Task: estimate the LAK on r2SCAN geometries result for an O atom (bonded to 2 Ga and 1 Zn; 3.78 Å from the defect) at interstitial H (charge -1; as a hydroxyl; nearest metals Ga at 2.5 Å, Zn at 2.5 Å, Ga at 2.5 Å, Ga at 2.7 Å and Ga at 2.8 Å) in amorphous ternary oxide containing gallium and zinc in a mole ratio of 2 to 1 (remark: such values missed their lab check; a learned potential made the glass; metals trap two of the electrons).
Answer: C_Q (e²qQ/h) of ¹⁷O 6.16 MHz

Q: What does LAK on r2SCAN geometries give for an O atom (bonded to 3 Ga; 2.12 Å from the defect) at an O vacancy (charge +2; the missing O was bonded to 2 Ga and 1 Zn; nearest metals Ga at 2.0 Å, Ga at 2.1 Å, Zn at 2.5 Å, Ga at 3.3 Å and Ga at 3.4 Å) in amorphous ternary oxide containing gallium and zinc in a mole ratio of 1 to 1 (remark: such values missed their lab check; a learned potential made the glass)?
A: The C_Q (e²qQ/h) of ¹⁷O is 5.53 MHz.

Task: estimate the r2SCAN result for an O atom (bonded to 1 In, 1 Ga and 1 Zn; 2.70 Å from the defect) at an O vacancy holding one H (charge -1; as H on metal; the missing O was bonded to 2 In and 1 Ga; nearest metals In at 1.6 Å, Ga at 2.4 Å, In at 2.4 Å, Ga at 2.8 Å and Zn at 3.1 Å) in amorphous In-Ga-Zn oxide (In:Ga:Zn = 2:3:1) (remark: such values missed their lab check; a learned potential made the glass; metals trap two of the electrons, and in HSE06 such forms are almost never as stable as charge +1).
Answer: C_Q (e²qQ/h) of ¹⁷O 5.31 MHz and electric-field-gradient (EFG) asymmetry η 0.51

Task: estimate the HSE06 on r2SCAN geometries result for an O atom (bonded to 2 In and 2 Zn; 3.13 Å from the defect) at an O vacancy with one H 2.9 Å away (charge -1; as H on metal; the missing O was bonded to 4 Zn; the metals nearest to the vacant site are Zn at 1.5 Å, Zn at 1.6 Å, Zn at 1.8 Å, Zn at 2.3 Å and Zn at 3.2 Å) in amorphous In-Zn oxide (In:Zn = 1:2) (remark: such values missed their lab check; a learned potential made the glass; it may ionize in a larger cell; metals trap two of the electrons, and in HSE06 such forms are almost never as stable as charge +1).
Answer: C_Q (e²qQ/h) of ¹⁷O -1.62 MHz

Task: estimate the r2SCAN result for an O atom (bonded to 4 Zn; 3.87 Å from the defect) at interstitial H (charge -1; as a hydroxyl; nearest metals Zn at 2.3 Å, Zn at 2.3 Å, Zn at 2.5 Å, Zn at 2.5 Å and In at 2.6 Å) in amorphous In-Zn oxide (In:Zn = 1:5) (remark: such values missed their lab check; a learned potential made the glass; it may ionize in a larger cell; metals trap two of the electrons, and in HSE06 such forms are almost never as stable as charge +1).
Answer: C_Q (e²qQ/h) of ¹⁷O -1.95 MHz and electric-field-gradient (EFG) asymmetry η 0.67

Task: estimate the r2SCAN result for an O atom (bonded to 2 Ga and 1 Zn; 3.02 Å from the defect) at interstitial H (charge +1; as a hydroxyl; nearest metals Ga at 2.3 Å, Ga at 2.4 Å, Ga at 2.6 Å, Zn at 2.6 Å and Ga at 3.1 Å) in amorphous ternary oxide containing gallium and zinc in a mole ratio of 5 to 1 (remark: such values missed their lab check; a learned potential made the glass; the sign means little, as η is near 1).
Answer: C_Q (e²qQ/h) of ¹⁷O 5.12 MHz and electric-field-gradient (EFG) asymmetry η 0.92

Task: estimate the LAK on r2SCAN geometries result for an O atom (bonded to 3 In and 1 Zn at 2.07 to 2.20 Å) in amorphous ternary oxide containing indium and zinc in a mole ratio of 1 to 1 (no defects, quench #5) (remark: such values missed their lab check; a learned potential made the glass).
Answer: C_Q (e²qQ/h) of ¹⁷O -2.22 MHz

Task: estimate the r2SCAN result for an O atom (bonded to 2 Ga and 1 Zn; to 1 In, 2 Ga and 1 Zn without the defect; 3.15 Å from the defect) at an O vacancy holding one H (charge -1; as H on metal; the missing O was bonded to 2 In and 2 Ga; nearest metals Ga at 1.6 Å, In at 2.1 Å, Ga at 2.2 Å, In at 2.8 Å and Zn at 3.4 Å) in amorphous In-Ga-Zn oxide (In:Ga:Zn = 3:2:1) (remark: such values missed their lab check; a learned potential made the glass; it may ionize in a larger cell; metals trap two of the electrons, and in HSE06 such forms are almost never as stable as charge +1; the sign means little, as η is near 1).
Answer: C_Q (e²qQ/h) of ¹⁷O 3.58 MHz and electric-field-gradient (EFG) asymmetry η 0.93

Q: What does HSE06 on r2SCAN geometries give for an O atom (bonded to 3 In and 1 Zn; 3.73 Å from the defect) at an O vacancy holding one H (charge +1; as H on metal; the missing O was bonded to 2 In and 2 Zn; nearest metals Zn at 1.8 Å, Zn at 2.0 Å, In at 2.1 Å, In at 3.0 Å and In at 3.7 Å) in amorphous In-Zn oxide (In:Zn = 2:1) (remark: such values missed their lab check; a learned potential made the glass; includes a lasting rearrangement of the glass; the sign means little, as η is near 1)?
A: The C_Q (e²qQ/h) of ¹⁷O is -2.81 MHz.

Task: estimate the LAK on r2SCAN geometries result for an O atom (bonded to 2 Ga and 1 Zn at 1.82 to 1.95 Å) in amorphous ternary oxide containing gallium and zinc in a mole ratio of 1 to 2 (no defects, quench #6) (remark: such values missed their lab check; a learned potential made the glass).
Answer: C_Q (e²qQ/h) of ¹⁷O 4.48 MHz

Task: estimate the HSE06 on r2SCAN geometries result for an O atom (bonded to 3 In; 3.42 Å from the defect) at interstitial H (charge +1; as a hydroxyl; nearest metals In at 2.6 Å, In at 2.7 Å, In at 2.8 Å, In at 2.9 Å and In at 2.9 Å) in amorphous In2O3 (a-In2O3) (remark: such values missed their lab check; a learned potential made the glass).
Answer: C_Q (e²qQ/h) of ¹⁷O 6.52 MHz

Q: What does r2SCAN give for an O atom (bonded to 4 Ga; 3.86 Å from the defect) at interstitial H (charge -1; as a hydroxyl; nearest metals Ga at 2.2 Å, In at 2.6 Å, Ga at 2.8 Å, Ga at 2.8 Å and Ga at 3.1 Å) in amorphous ternary oxide containing indium and gallium in a mole ratio of 1 to 5 (remark: such values missed their lab check; a learned potential made the glass; metals trap two of the electrons, and in HSE06 such forms are almost never as stable as charge +1; includes a lasting rearrangement of the glass)?
A: The C_Q (e²qQ/h) of ¹⁷O is -2.43 MHz and the electric-field-gradient (EFG) asymmetry η is 0.81.

Q: What does r2SCAN with semicore states give for an O atom (bonded to 2 Ga and 2 Zn at 1.86 to 2.22 Å) in amorphous In-Ga-Zn oxide (In:Ga:Zn = 1:4:1) (defect-free, quenched sample 5) (remark: such values missed their lab check; a learned potential made the glass)?
A: The C_Q (e²qQ/h) of ¹⁷O is 3.81 MHz.

Q: What does LAK on r2SCAN geometries give for an O atom (bonded to 3 In and 1 Zn at 1.99 to 2.31 Å) in amorphous In-Ga-Zn oxide (In:Ga:Zn = 2:1:1) (defect-free, quenched sample 8) (remark: such values missed their lab check; a learned potential made the glass)?
A: The C_Q (e²qQ/h) of ¹⁷O is -2.92 MHz.

Q: What does r2SCAN with semicore states give for an O atom (bonded to 3 In and 1 Zn at 1.97 to 2.28 Å) in amorphous ternary oxide containing indium and zinc in a mole ratio of 5 to 1 (no defects, quench #5) (remark: such values missed their lab check; a learned potential made the glass)?
A: The C_Q (e²qQ/h) of ¹⁷O is 2.31 MHz.

Task: estimate the LAK on r2SCAN geometries result for an O atom (bonded to 1 In and 2 Ga at 1.88 to 2.26 Å) in amorphous ternary oxide containing indium and gallium in a mole ratio of 1 to 2 (no defects, quench #7) (remark: such values missed their lab check; a learned potential made the glass; the sign means little, as η is near 1).
Answer: C_Q (e²qQ/h) of ¹⁷O -4.14 MHz